| formula | system | theory | remark | result |
|---|---|---|---|---|
| D023 Al3Zr(114) / 7.7 F atoms per nm² / D023 Al3Zr(114) junction | written bottom/top, close-packed rows ∥, the two leads aligned with each other | LAK + Landauer transport | the same calculation in r2SCAN missed its lab check on sharp joins of pure metals; an idealized interface | ASR (area-specific resistance) 2.90 fΩ m²; average reflection probability R 52.5 %; conductance per area from the Landauer formula 0.1808 ×10¹⁵ S/m² |
| asymmetric 71° grain boundary (1 0 1)/(-4 3 -5) in D022 Al3Ti | - | r2SCAN + Landauer transport | this method missed its lab check on pure metals' clean boundaries | ASR (area-specific resistance) 2.72 fΩ m²; mean reflection coefficient for electrons arriving from the (1 0 1) grain 60.1 %; mean reflection coefficient for electrons arriving from the (-4 3 -5) grain 57.8 %; conductance per area from the Landauer formula 0.2168 ×10¹⁵ S/m² |
| Σ27 (552)[1-10] symmetric tilt grain boundary in CsCl-type NiAl | - | PBEsol + Landauer transport | the same calculation in r2SCAN missed its lab check on pure metals' clean boundaries | ASR (area-specific resistance) 0.970 fΩ m²; average reflection probability R 50.6 %; conductance per area from the Landauer formula 0.5222 ×10¹⁵ S/m² |
| the Σ61 (954)[-111] symmetric tilt grain boundary in fcc Ir | - | PBEsol + Landauer transport | the same calculation in r2SCAN missed its lab check | ASR (area-specific resistance) 0.579 fΩ m²; average reflection probability R 53.8 %; conductance per area from the Landauer formula 0.9290 ×10¹⁵ S/m² |
| the Σ3 (55-7)/(-1-13)[1-10] asymmetric tilt grain boundary in rock-salt TiN | - | PBEsol + Landauer transport | the same calculation in r2SCAN missed its lab check on pure metals' clean boundaries | ASR (area-specific resistance) 1.29 fΩ m²; mean reflection coefficient for electrons arriving from the (55-7) grain 63.2 %; mean reflection coefficient for electrons arriving from the (-1-13) grain 61.0 %; conductance per area from the Landauer formula 0.4819 ×10¹⁵ S/m² |
| Σ5 (001) twist grain boundary in rock-salt ZrN | - | r2SCAN + Landauer transport | this method missed its lab check on pure metals' clean boundaries; may not be converged | ASR (area-specific resistance) 1.25 fΩ m²; average reflection probability R 56.9 %; conductance per area from the Landauer formula 0.4542 ×10¹⁵ S/m² |
| Σ3 (112)[1-10] symmetric tilt grain boundary (coherent twin) in bcc Mo | - | r2SCAN + Landauer transport | this method missed its lab check; may not be converged | ASR (area-specific resistance) 0.653 fΩ m²; average reflection probability R 43.9 %; conductance per area from the Landauer formula 0.6712 ×10¹⁵ S/m² |
| Σ29 (423)[11-2] symmetric tilt grain boundary in CsCl-type IrAl | - | PBEsol + Landauer transport | the same calculation in r2SCAN missed its lab check on pure metals' clean boundaries; may not be converged | ASR (area-specific resistance) 8.08 fΩ m²; average reflection probability R 72.5 %; conductance per area from the Landauer formula 0.08973 ×10¹⁵ S/m² |
| fcc-Rh(111)/melt-quenched-TiN/fcc-Rh(111) stack with a barrier of about 10 Å | lowest-energy of 3 small cells, bottom to top, close-packed rows parallel, twin-related leads | PBEsol + Landauer transport | the same calculation in r2SCAN missed its lab check on sharp joins of pure metals; a learned potential made the glass; the film is partly ordered | ASR (area-specific resistance) 4.74 fΩ m²; average reflection probability R 91.2 %; conductance per area from the Landauer formula 0.1924 ×10¹⁵ S/m² |
| the fcc Cu(111) / Zr-terminated CrB-type ZrSi(010) junction | listed from the bottom up, matched at 15:6 surface cells, strained by up to 1.5%, close-packed rows parallel | PBEsol + Landauer transport | the same calculation in r2SCAN missed its lab check on sharp joins of pure metals; an idealized interface | ASR (area-specific resistance) 3.89 fΩ m²; 1 − T̄ for electrons incident from the lower Cu (T̄ = mean transmission probability) 84.8 %; average reflection probability of electrons arriving from the overlying ZrSi 46.7 %; conductance per area from the Landauer formula 0.1689 ×10¹⁵ S/m² |
| the (305)[010] symmetric tilt grain boundary in C11b MoSi2 | - | r2SCAN + Landauer transport | this method missed its lab check on pure metals' clean boundaries; a lower structure may exist; sensitive to the cell, as the crystal has few channels; may not be converged | ASR (area-specific resistance) 12.3 fΩ m²; average reflection probability R 62.3 %; conductance per area from the Landauer formula 0.05048 ×10¹⁵ S/m² |
| melt-quenched MoO$_{2}$ interlayer about 10 Å thick between bcc Mo(110) electrodes | lowest total energy among 3 small samples, stack order bottom → top, close-packed rows aligned parallel | LDA + Landauer transport | the same calculation in r2SCAN missed its lab check on sharp joins of pure metals; a learned potential made the glass; the film has reacted with the leads; its magnetic state is unsure | ASR (area-specific resistance) 6.24 fΩ m²; average reflection probability R 88.3 %; conductance per area from the Landauer formula 0.1415 ×10¹⁵ S/m² |
| Ru-rich 1/2[1 -1 1](2 1 0) APB in CsCl-type RuAl | - | PBEsol + Landauer transport | the same calculation in r2SCAN missed its lab check on pure metals' clean boundaries | ASR (area-specific resistance) 1.78 fΩ m²; average reflection probability R 70.3 %; conductance per area from the Landauer formula 0.3948 ×10¹⁵ S/m² |
| Σ9 (111)/(-1-15)[1-10] asymmetric tilt grain boundary in bcc Ta | - | r2SCAN + Landauer transport | this method missed its lab check; may depend on the cell's size; may not be converged | ASR (area-specific resistance) 1.10 fΩ m²; mean reflection coefficient for electrons arriving from the (111) grain 65.2 %; mean reflection coefficient for electrons arriving from the (-1-15) grain 66.3 %; conductance per area from the Landauer formula 0.5957 ×10¹⁵ S/m² |
| fcc Ir(111) / D023 Al3Zr(114) junction | lower crystal first, 28:3 ratio of surface cells, max. strain 1.4%, 13° between close-packed directions of adjacent crystals | PBEsol + SOC + Landauer transport | the same calculation in r2SCAN missed its lab check on sharp joins of pure metals; an idealized interface | ASR (area-specific resistance) 1.91 fΩ m²; 1 − T̄ for electrons incident from the lower Ir (T̄ = mean transmission probability) 84.4 %; average reflection probability of electrons arriving from the overlying Al$_{3}$Zr 25.2 %; conductance per area from the Landauer formula 0.2868 ×10¹⁵ S/m² |
| fcc Cu bicrystal boundary of Σ3 asymmetric tilt type, (771)∥(113), tilt axis [1-10] | - | PBEsol + Landauer transport | the same calculation in r2SCAN missed its lab check | ASR (area-specific resistance) 0.0950 fΩ m²; mean reflection coefficient for electrons arriving from the (771) grain 11.2 %; mean reflection coefficient for electrons arriving from the (113) grain 8.56 %; conductance per area from the Landauer formula 1.040 ×10¹⁵ S/m² |
| fcc Cu(111)/CsCl-type ScAl(110) interface | lower crystal first, 20:7 ratio of surface cells, max. strain 0.9%, 6° between close-packed directions of adjacent crystals | r2SCAN + Landauer transport | this method missed its lab check on sharp joins of pure metals; an idealized interface | ASR (area-specific resistance) 2.77 fΩ m²; 1 − T̄ for electrons incident from the lower Cu (T̄ = mean transmission probability) 80.0 %; average reflection probability of electrons arriving from the overlying ScAl 42.7 %; conductance per area from the Landauer formula 0.2219 ×10¹⁵ S/m² |
| boundary in a bicrystal of WC-type MoP twinned on (21-31) | - | r2SCAN + Landauer transport | this method missed its lab check on pure metals' clean boundaries | ASR (area-specific resistance) 1.85 fΩ m²; average reflection probability R 53.6 %; conductance per area from the Landauer formula 0.2895 ×10¹⁵ S/m² |
| fcc Cu(111) / bcc Mo(110) junction | most stable of 3 small samples, stacked bottom to top, 10:8 surface unit cells, max. strain 0.9%, 6° twist between close-packed directions, the two interfacial planes randomly intermixed (~25% of atoms exchanged) | r2SCAN + Landauer transport | this method missed its lab check on sharp joins of pure metals; the mixing is imposed, and needn't be stable | ASR (area-specific resistance) 1.05 fΩ m²; 1 − T̄ for electrons incident from the lower Cu (T̄ = mean transmission probability) 53.3 %; average electron reflection coefficient, incident from the top Mo 55.4 %; conductance per area from the Landauer formula 0.5189 ×10¹⁵ S/m² |
| Σ3 (111)[1-10] symmetric tilt grain boundary (coherent twin) in fcc Au | - | LAK + Landauer transport | the same calculation in r2SCAN missed its lab check | ASR (area-specific resistance) 0.0278 fΩ m²; average reflection probability R 2.31 %; conductance per area from the Landauer formula 0.8303 ×10¹⁵ S/m² |
| the bcc Ta(110) / CsCl-type NiAl(110) junction | listed from the bottom up, matched at 6:4 surface cells, each crystal's close-packed rows turned from the last one's by 16° | PBEsol + Landauer transport | the same calculation in r2SCAN missed its lab check on sharp joins of pure metals; an idealized interface | ASR (area-specific resistance) 1.03 fΩ m²; 1 − T̄ for electrons incident from the lower Ta (T̄ = mean transmission probability) 68.3 %; average reflection probability of electrons arriving from the overlying NiAl 46.3 %; conductance per area from the Landauer formula 0.5536 ×10¹⁵ S/m² |
| Σ99 (7 7 10)[1-10] symmetric tilt grain boundary in bcc W | - | r2SCAN + Landauer transport | this method missed its lab check; may not be converged | ASR (area-specific resistance) 1.24 fΩ m²; average reflection probability R 51.1 %; conductance per area from the Landauer formula 0.4111 ×10¹⁵ S/m² |
| asymmetric 48° grain boundary (0 -1 0)/(3 -2 0) in δ-Ni2Si | - | LAK + Landauer transport | the same calculation in r2SCAN missed its lab check on pure metals' clean boundaries; may depend on the cell's size; may not be converged | ASR (area-specific resistance) 1.75 fΩ m²; mean reflection coefficient for electrons arriving from the (0 -1 0) grain 51.6 %; mean reflection coefficient for electrons arriving from the (3 -2 0) grain 54.0 %; conductance per area from the Landauer formula 0.3011 ×10¹⁵ S/m² |
| (11-21)[1-100] symmetric tilt grain boundary in AlB2-type TiB2 | - | PBEsol + Landauer transport | the same calculation in r2SCAN missed its lab check on pure metals' clean boundaries | ASR (area-specific resistance) 3.49 fΩ m²; average reflection probability R 54.1 %; conductance per area from the Landauer formula 0.1548 ×10¹⁵ S/m² |